DFT results

VHf3N4 (Pm-3m, No. 221), using the Hf3TiN4 cell parameters | r²SCAN (remark: doubtful) | net moment 0.33 μB/atom
MgNa2Se2 (Ibam, No. 72) | PET-OMat-S+D3(BJ) (machine-learned potential) | shear modulus (Hill average) 10.88 GPa | Young's modulus (Hill average) 28.91 GPa | Poisson's ratio (Hill average) 0.329 | longitudinal speed of sound in a polycrystal 3.706 km/s | transverse speed of sound in a polycrystal 1.872 km/s | elastic Debye temperature 215.4 K
NaLiFe2P2 (P4mm) | MACE-MPA-0 (machine-learned potential) | bulk modulus 50 GPa
AlGa2P3 (I-4m2), +3% biaxial strain in the (001) plane | HSE06@PBE | calculated band gap 1.87 eV